When gaseous SiMe(NH2)3 (name: triamino(methyl)silane) is calculated with binary-encounter-Bethe (BEB) theory on G0W0 levels//ωB97X-D3(BJ) (remark: not checked against measurements), the total cross section for ionization by electron impact at 70 eV is 15.0 Å², the total cross section for ionization by electron impact at 100 eV is 14.6 Å², the total cross section for ionization by electron impact at 200 eV is 11.5 Å², the total cross section for ionization by electron impact at 500 eV is 6.75 Å² and the total cross section for ionization by electron impact at 1000 eV is 4.08 Å².

We ran binary-encounter-Bethe (BEB) theory on Hartree-Fock orbitals with an ωB97M-V threshold on gaseous TeH(NEt2) (name: (diethylamido)hydridotellurium) (remark: not checked against measurements) and found that its total cross section for ionization by electron impact at 70 eV is 18.2 Å², its total cross section for ionization by electron impact at 100 eV is 17.4 Å², its total cross section for ionization by electron impact at 200 eV is 13.5 Å², its total cross section for ionization by electron impact at 500 eV is 7.75 Å² and its total cross section for ionization by electron impact at 1000 eV is 4.66 Å².

We ran binary-encounter-Bethe (BEB) theory on G0W0 levels//ωB97X-D3(BJ) on gaseous IrOCl2 (name: dichlorooxoiridium) (remark: not checked against measurements) and found that its total cross section for ionization by electron impact at 70 eV is 13.6 Å², its total cross section for ionization by electron impact at 100 eV is 13.3 Å², its total cross section for ionization by electron impact at 200 eV is 10.8 Å², its total cross section for ionization by electron impact at 500 eV is 6.40 Å² and its total cross section for ionization by electron impact at 1000 eV is 3.90 Å².

We ran binary-encounter-Bethe (BEB) theory on G0W0 levels//ωB97X-D3(BJ) on gaseous GaMe2(StBu) (name: (tert-butanethiolato)dimethylgallium) (remark: not checked against measurements) and found that its total cross section for ionization by electron impact at 70 eV is 25.7 Å², its total cross section for ionization by electron impact at 100 eV is 24.7 Å², its total cross section for ionization by electron impact at 200 eV is 19.4 Å², its total cross section for ionization by electron impact at 500 eV is 11.4 Å² and its total cross section for ionization by electron impact at 1000 eV is 6.99 Å².

When gaseous WClBr (name: bromochlorotungsten) is calculated with binary-encounter-Bethe (BEB) theory on G0W0 levels//ωB97X-D3(BJ) (remark: not checked against measurements; a ground state's spin is unsure), the total cross section for ionization by electron impact at 70 eV is 13.8 Å², the total cross section for ionization by electron impact at 100 eV is 13.0 Å², the total cross section for ionization by electron impact at 200 eV is 9.86 Å², the total cross section for ionization by electron impact at 500 eV is 5.60 Å² and the total cross section for ionization by electron impact at 1000 eV is 3.35 Å².

We ran binary-encounter-Bethe (BEB) theory on G0W0 levels//ωB97X-D3(BJ) on gaseous dmp (name: 3-dimethylaminopropyl radical) (remark: not checked against measurements) and found that its total cross section for ionization by electron impact at 70 eV is 17.3 Å², its total cross section for ionization by electron impact at 100 eV is 16.8 Å², its total cross section for ionization by electron impact at 200 eV is 13.2 Å², its total cross section for ionization by electron impact at 500 eV is 7.70 Å² and its total cross section for ionization by electron impact at 1000 eV is 4.65 Å².

When gaseous CH2C≡CH (name: propargyl radical) is calculated with binary-encounter-Bethe (BEB) theory on G0W0 levels//ωB97X-D3(BJ) (remark: not checked against measurements), the total cross section for ionization by electron impact at 70 eV is 7.12 Å², the total cross section for ionization by electron impact at 100 eV is 6.87 Å², the total cross section for ionization by electron impact at 200 eV is 5.39 Å², the total cross section for ionization by electron impact at 500 eV is 3.13 Å² and the total cross section for ionization by electron impact at 1000 eV is 1.89 Å².

When gaseous RhMe(CO)2 (name: dicarbonyl(methyl)rhodium) is calculated with binary-encounter-Bethe (BEB) theory on G0W0 levels//ωB97X-D3(BJ) (remark: not checked against measurements), the total cross section for ionization by electron impact at 70 eV is 16.0 Å², the total cross section for ionization by electron impact at 100 eV is 15.9 Å², the total cross section for ionization by electron impact at 200 eV is 13.1 Å², the total cross section for ionization by electron impact at 500 eV is 7.99 Å² and the total cross section for ionization by electron impact at 1000 eV is 4.91 Å².

We ran binary-encounter-Bethe (BEB) theory on G0W0 levels//ωB97X-D3(BJ) on gaseous GeMe3(vinyl) (name: trimethyl(vinyl)germane) (remark: not checked against measurements) and found that its total cross section for ionization by electron impact at 70 eV is 18.8 Å², its total cross section for ionization by electron impact at 100 eV is 18.0 Å², its total cross section for ionization by electron impact at 200 eV is 13.8 Å², its total cross section for ionization by electron impact at 500 eV is 7.93 Å² and its total cross section for ionization by electron impact at 1000 eV is 4.76 Å².

When gaseous InHI2 (name: hydridodiiodoindium) is calculated with binary-encounter-Bethe (BEB) theory on G0W0 levels//ωB97X-D3(BJ) (remark: not checked against measurements), the total cross section for ionization by electron impact at 70 eV is 15.4 Å², the total cross section for ionization by electron impact at 100 eV is 14.2 Å², the total cross section for ionization by electron impact at 200 eV is 10.7 Å², the total cross section for ionization by electron impact at 500 eV is 6.09 Å² and the total cross section for ionization by electron impact at 1000 eV is 3.67 Å².

We ran binary-encounter-Bethe (BEB) theory on G0W0 levels//ωB97X-D3(BJ) on gaseous SbH(tBu)2 (name: bis(tert-butyl)hydridoantimony) (remark: not checked against measurements) and found that its total cross section for ionization by electron impact at 70 eV is 29.5 Å², its total cross section for ionization by electron impact at 100 eV is 28.1 Å², its total cross section for ionization by electron impact at 200 eV is 21.6 Å², its total cross section for ionization by electron impact at 500 eV is 12.4 Å² and its total cross section for ionization by electron impact at 1000 eV is 7.42 Å².

We ran binary-encounter-Bethe (BEB) theory on G0W0 levels//ωB97X-D3(BJ) on gaseous SeH(OEt) (name: ethoxohydridoselenium) (remark: not checked against measurements) and found that its total cross section for ionization by electron impact at 70 eV is 12.2 Å², its total cross section for ionization by electron impact at 100 eV is 11.8 Å², its total cross section for ionization by electron impact at 200 eV is 9.28 Å², its total cross section for ionization by electron impact at 500 eV is 5.41 Å² and its total cross section for ionization by electron impact at 1000 eV is 3.27 Å².